Formula & Space group & System & Method & Remark & Result \\
\hline
OH-terminated α-cristobalite SiO$_2$(101) bearing 4.9 single Si–OH groups per square nanometer & - & C atom (in C13H17HfO4; bonded to H, O and 2 C) of the adsorbed product of the step O-Hf(MeCp)2(OMe)* + O3 → O-Hf(MeCp)(OMe)(MeCpO3)* (earlier: Hf(MeCp)2Me(OMe) binds at O-H and loses Me as CH4), coverage 0.61 × 10¹⁴ cm⁻² & PBEsol ΔSCF on r²SCAN+rVV10 geometries & its lab check passed, but had no case like this; the product may have lower forms & core-level C 1s binding energy (from the vacuum level of the adsorbate-free surface, calibrated to one measured line) 291.80 eV \\
(001) face of bare monoclinic WO$_3$ & - & ordered monolayer of the amine C12H27N (R-NH2 → RNH2*, R = dodecyl) & optB88-vdW on rev-vdW-DF2 geometries & not checked against measurements; a small difference, which magnifies errors & reaction energy per added molecule (on going from 1.84 to 3.69 per nm², negative if favourable) -3.0 eV \\
InGaZnO4 & P2/m & Si on Ga's site next to Zn on Ga's site, Ga and Zn ordered in rows, charge +1, spin 1/2, about C1 symmetry, nucleus: O with 2 Ga at 1.91 to 2.14 Å and 2 Zn at 1.98 to 2.01 Å, 2.64 Å from the atom with the most spin & r²SCAN on HSE06 geometries & in a test radical the isotropic part was over 25% off the all-electron value & isotropic ¹⁷O hyperfine coupling a -10.2 MHz; axial ¹⁷O hyperfine coupling b (A∥ = a + 2b) -11.4 MHz \\
hydrogen-terminated silicon (111) with one hydrogen atom on every surface atom & - & band of the C-H stretch of CH2 bonded to C and N (the lower in wavenumber of 2 such; 3 modes per cell) at the reacting site after the step Si-H* + Hf(NEtMe)4 → Si-Hf(NEtMe)3* + HNEtMe, cell area 1.2 nm² & r²SCAN+rVV10 & the product may have lower forms & harmonic wavenumber (intensity-weighted mean) 2943 cm-1; anharmonic wavenumber (Morse estimate) 2808 cm-1; harmonic wavenumber with D in place of H 2148 cm-1 \\